Rb substituting for Na in NaMgLaWO6 [C2/m] (1 in 4) was studied in r2SCAN+D3(BJ), where its substitution energy E_sub equals 0.21 eV.
Within HSE12s, the (11-20) surface of GaB3N3P [P3m1] (7.2 Å film) is found to have a computed VBM–CBM gap of 1.45 eV.
A neutral N vacancy (site 3 of 3) in WMo5N3 [P3m1] (36-atom cell, from the pure elements) was studied in PET-OMAD-S (machine-learned potential), where its formation enthalpy equals 1.56 eV.
HfPtGe [P31m] was studied in rev-vdW-DF2 (remark: doubtful: the cell's symmetry or starting geometry may have kept it from a lower structure), where its density of states within about 0.4 eV of the Fermi energy equals 0.391 states/eV per atom.
Within r2SCAN, Hf substituting for V in VPt7Ge2 [I4/mmm] (1 in 5) is found to have a substitution energy E_sub of -2.60 eV.
Within PBEsol, a (110)-oriented surface of Y4RuPt3 [P4/mmm] (9.7 Å film) is found to have a work function φ of 3.44 eV.
Within LDA, MnPtFe10 [P1] is found to have a net magnetic moment μ of 0.00 μ_B/atom.
Within r2SCAN+rVV10, Ga8Se3S5 [P3m1] is found to have a computed widest band gap in the vicinity of the Fermi level of 1.748 eV and a computed energy gap between occupied and unoccupied states of 1.748 eV.
Within r2SCAN, Pd5Ag2Au2Sn3 [Imm2] is found to have a formation enthalpy of -0.29 eV atom⁻¹.
Within rVV10, a 2D slab of As3Se4 [R-3m] (1 layer) is found to have a density of states within about 0.2 eV of the Fermi energy of 0.391 states/eV per atom.
The (110) surface of PdCrO4 [I41md] (8.9 Å film) was studied in r2SCAN, where its γ_surf equals 0.94 J m⁻².
A (100) thin film of Co2N (about 8 Å thick) was studied in r2SCAN, where its work function φ equals 4.52 eV.
Te substituting for Sb (site 5 of 6) in Ga5AlSb6 [Pm] (1 in 12) was studied in PBEsol (remark: doubtful), where its substitution energy E_sub equals 0.16 eV.
Within PET-OMAD-S (machine-learned potential), a neutral C-on-Si antisite (site 1 of 2) in MoSi2C3 [P63mc] (48-atom cell, from the pure elements) is found to have a formation enthalpy of 3.43 eV.
Within PBEsol, LuMn4Al8 [C2/m] is found to have a density of states within about 0.4 eV of the Fermi energy of 0.666 states/eV per atom.
Ba4PdZn3 [Pmm2] was studied in r2SCAN, where its lattice parameter along the a axis equals 4.722 Å, its lattice parameter b equals 4.764 Å and its unit cell dimension c equals 12.32 Å.
Within PBEsol, a (100)-oriented surface of BaEu2NiO5 [Immm] (3.8 Å film) is found to have a work function φ of 3.07 eV.
SmRh2Ge2 [I4/mmm] was studied in PBEsol+DMFT, where its largest persistent d-electron local moment in the paramagnet equals 0.000 Bohr magnetons, its maximum equal-time d-shell moment equals 1.197 Bohr magnetons and its mass enhancement factor equals 1.052.
Within HSE06, TiNb2Mo3 [Amm2] is found to have a computed VBM–CBM gap of 0.00 eV.
Mn3Ru2CoAs3 [Amm2] was studied in MACE-MPA-0 (machine-learned potential), where its bulk modulus equals 145 GPa.
Within PBEsol, a (010)-oriented surface of Ba3Sr2Pd [Immm] (9.3 Å film) is found to have a density of states within about 0.2 eV of the Fermi energy of 1.054 states/eV per atom.
A (110)-oriented surface of Hf2AgCu [P4mm] (9.4 Å film) was studied in r2SCAN, where its γ_surf equals 1.84 J m⁻².
SnPtO4 [Cmmm] was studied in HSE06 (remark: doubtful: it includes the strain energy of another functional's geometry), where its formation enthalpy equals -1.08 eV atom⁻¹.
MnFe3Ni6 [P21/m] was studied in PET-OMat-S (machine-learned potential), where its Voigt–Reuss–Hill shear modulus equals 82.20 GPa, its Hill-averaged Young's modulus equals 212.4 GPa, its VRH Poisson's ratio equals 0.292, its longitudinal sound velocity v_l (polycrystalline) equals 5.750 km s⁻¹, its isotropic aggregate V_S equals 3.117 km s⁻¹ and its Debye temperature from elastic constants equals 461.8 K.
In4P3As [Pmm2] was studied in GW (G0W0 from HSE06), where its computed widest band gap in the vicinity of the Fermi level equals 1.010 eV and its computed energy gap between occupied and unoccupied states equals 1.010 eV.
Within PBEsol, Re3Fe3Ga2 [Pmmm] is found to have a computed VBM–CBM gap of 0.00 eV.
Within PBEsol, InGa3Sb4 [Pm-3m] is found to have an average volume per atom of 24.3 Å^3/atom.
Within r2SCAN-L, Sr2CaNbO6 [P21/c] is found to have a density of states within about 0.4 eV of the Fermi energy of 1.010 states/eV per atom.
Within r2SCAN, a (11-20)-oriented surface of Cs2Rb2HgBi2 [R-3m] (9.5 Å film) is found to have a VBM depth below vacuum of 2.79 eV.
Within r2SCAN, a (010)-oriented surface of Y2IrNi [Amm2] (5.8 Å film) is found to have a density of states within about 0.2 eV of the Fermi energy of 0.881 states/eV per atom.
A (11-20)-oriented surface of TaVB4 [P6/mmm] (9.1 Å film) was studied in PBEsol, where its γ_surf equals 3.10 J m⁻².
Within LDA, Pb substituting for As (5-fold site) in Ca2Ni3As4 [P4mm] (1 in 16) is found to have a density of states within about 0.4 eV of the Fermi energy of 0.525 states/eV per atom.